crystal	case	theory	remark	result
short-circuited Cr/BaTiO3/Cr heterostructure (tetragonal P4mm film, all layers (001)-oriented)	16 cation planes thick, ending in TiO2 below and BaO above, bcc Cr strained to fit the film, abrupt single-domain model, polarized away from the top interface	r2SCAN+rVV10	not checked against measurements; carriers spilled into the film in r2SCAN+rVV10, so barriers and fields reflect a pinned band edge, not the interface	zero-field polarization along the film normal for the mid-film geometry 36.8 μC/cm²; electric displacement field at the center of the film 37.6 μC/cm²
short-circuited Ir(111)/Hf0.5Zr0.5O2(111)/Ir(111) capacitor with the film in the ferroelectric Pca2_1 phase	6 cation planes thick, ordered alloy, fcc Ir strained to fit the film, abrupt single-domain model, polarization counted from cubic fluorite, with 1 O removed for each outermost cation at its top interface, polarized toward the top interface	r2SCAN+rVV10	not checked against measurements	zero-field surface-normal polarization of the local structure at mid-thickness (cubic fluorite taken as P = 0) 23.8 μC/cm²; electric displacement field at the center of the film 21.7 μC/cm²; perpendicular strain ε_⊥ at the centre of the film, measured from bulk with the same in-plane lattice 0.3 %; average out-of-plane polar displacement of cations relative to anions in the bulk 0.17 angstrom
short-circuited Mo(110)/wurtzite Zn0.67Mg0.33O(0001)/Mo(110) capacitor	8 cation planes thick, ordered alloy with zigzag chains of the rarer cation, bcc Mo strained to fit the film, single domain	r2SCAN+rVV10	not checked against measurements; the electrode is strained by up to 5.3%; an interface reacted; carriers spilled into the film in r2SCAN+rVV10, so barriers and fields reflect a pinned band edge, not the interface	polarisation perpendicular to the film for its central atomic structure at E = 0, relative to the h-BN-like layered phase 84.3 μC/cm²; electric displacement field at the center of the film 85.6 μC/cm²
(001)-oriented polar orthorhombic HfO2 (space group Pca2_1) between short-circuited titanium-terminated TiN(111) electrodes	8 cation planes thick, rock-salt TiN strained to fit the film, abrupt single-domain model, polarization counted from cubic fluorite, with 1/2 O added for each outermost cation at its top interface, polarized away from the top interface	r2SCAN+rVV10	not checked against measurements	zero-field surface-normal polarization of the local structure at mid-thickness (cubic fluorite taken as P = 0) 56.8 μC/cm²; electric displacement field at the center of the film 57.7 μC/cm²; perpendicular strain ε_⊥ at the centre of the film, measured from bulk with the same in-plane lattice -0.2 %; average out-of-plane polar displacement of cations relative to anions in the bulk 0.29 angstrom
shorted capacitor of tetragonal (P4mm) PbZr0.5Ti0.5O3 (001) between Ru(0001) electrodes	11 cation planes thick, ending in PbO, ordered alloy, hcp Ru strained to fit the film, single domain	r2SCAN+rVV10	not checked against measurements; an interface reacted	zero-field polarization along the film normal for the mid-film geometry 91.8 μC/cm²; electric displacement field at the center of the film 93.5 μC/cm²; perpendicular strain ε_⊥ at the centre of the film, measured from bulk with the same in-plane lattice 0.9 %
short-circuited Mo(110)/wurtzite Al0.67Sc0.33N(0001)/Mo(110) capacitor	8 cation planes thick, ordered alloy with zigzag chains of the rarer cation, bcc Mo strained to fit the film, single domain, with Ti in place of the metal of the electrode's first plane at its top interface, polarized toward the top interface	r2SCAN+rVV10	not checked against measurements; an interface reacted	polarisation perpendicular to the film for its central atomic structure at E = 0, relative to the h-BN-like layered phase 106.2 μC/cm²; electric displacement field at the center of the film 105.6 μC/cm²; perpendicular strain ε_⊥ at the centre of the film, measured from bulk with the same in-plane lattice 0.0 %
shorted capacitor of tetragonal (P4mm) BaTiO3 (001) between Ru(0001) electrodes	11 cation planes thick, ending in TiO2, hcp Ru strained to fit the film, abrupt single-domain model	r2SCAN+rVV10	not checked against measurements; carriers spilled into the film in r2SCAN+rVV10, so barriers and fields reflect a pinned band edge, not the interface	zero-field polarization along the film normal for the mid-film geometry 16.9 μC/cm²; electric displacement field at the center of the film 16.0 μC/cm²
a shorted capacitor of wurtzite Al0.67Sc0.33N (0001) between Pt(111) electrodes	8 cation planes thick, ordered alloy with zigzag chains of the rarer cation, fcc Pt strained to fit the film, abrupt single-domain model, with Ti in place of the metal of the electrode's first plane at its top interface, polarized toward the top interface	r2SCAN+rVV10	not checked against measurements; an electrode reconstructed	polarisation perpendicular to the film for its central atomic structure at E = 0, relative to the h-BN-like layered phase 100.5 μC/cm²; electric displacement field at the center of the film 98.0 μC/cm²; perpendicular strain ε_⊥ at the centre of the film, measured from bulk with the same in-plane lattice -0.6 %